Computed values

Crystal & Symmetry & Case & Method & Result \\
\hline
Al2Te2Se & Cc, #9 & (010) facet, slab: large & the study of adsorption in HSE06 (starting from r2SCAN+rVV10's structures) & adsorption energy of CO by HSE06 -0.50 eV \\
Cu16CdFe7Sn8Se32 & I-42m, #121 & - & DFT (r2SCAN) & density 5.59 g/cm³; energy above competing phases 26 meV/atom; cohesive energy 3.54 eV/atom; states at Fermi level 0.00 per eV per atom \\
V13Cr3 & Amm2, #38 & - & DFT (r2SCAN) & shear modulus 32 GPa; Young's modulus 92 GPa \\
KPtGe2 & Cmcm & (130) surface & DFT (r2SCAN) & surface energy 0.54 J/m2 \\
SrSc2Pt3 & P4/mmm & - & DFT (r2SCAN) & calculated band gap 0.00 eV \\
PbCu7In8S16 & I-4, #82 & - & r2SCANh & net moment 0.00 μB/atom \\
Ca2Ni16Ga & R3m & (01-11) surface & DFT (r2SCAN) & surface energy 1.90 J/m2 \\
U3Zr5N8 & R-3m, #166 & - & DFT (r2SCAN) & density 10.26 g/cm³; energy above competing phases 26 meV/atom; cohesive energy 7.00 eV/atom; states at Fermi level 0.54 per eV per atom \\